Computed values

1. ZnAl (Cm): GGA-PBE lattice constant a 9.375 Å, lattice constant b 2.833 Å, lattice constant c 7.941 Å, density 4.816 g/cm³, mean distance to the nearest neighbour 2.805 Å, β of the conventional cell 115.0 °
2. WNb2ReS8 (Pmm2): r2SCAN+D3(BJ) lattice constant a 3.225 Å, lattice constant b 12.23 Å, lattice constant c 5.595 Å, density 6.115 g/cm³, mean distance to the nearest neighbour 2.408 Å, shortest distance from W to its first shell of neighbours 2.402 Å
3. LaPdNiGe2 (P4/nmm): GGA-PBE lattice constant a 4.294 Å, lattice constant c 10.16 Å
4. MgZnCl4, sheet: GGA-PBE lattice constant a 3.631 Å, lattice constant b 6.283 Å, mean distance to the nearest neighbour 2.499 Å, height between the outermost atoms 2.757 Å